DFT results

compound; space group; functional; direct absorption edge (α = 1 μm⁻¹) [eV]; calculated offset of the absorption onset above the band gap [eV]; direct absorption edge (α = 10 μm⁻¹) [eV]; direct absorption coefficient at 589 nm [per μm]; limiting efficiency of a 0.5-micrometre-thick solar cell based on the direct absorption spectrum [%]
Na2BaMnI6; R3; r²SCAN+U+rVV10 shifted to the HSE06 gap; 4.51; 0.13; 4.74; 0.00; 0.0
Pb2GeS4; P21/c; r²SCAN+rVV10 shifted to the HSE06 gap; 2.92; 0.25; 3.22; 0.00; 5.2
FrAuCl4; C2/c; r²SCAN+rVV10 shifted to the HSE06 gap; 3.16; 0.13; 3.44; 0.00; 3.0
SrTe3O8; C2/c; r²SCAN shifted to the HSE06 gap; 4.07; 0.21; 4.39; 0.00; 0.0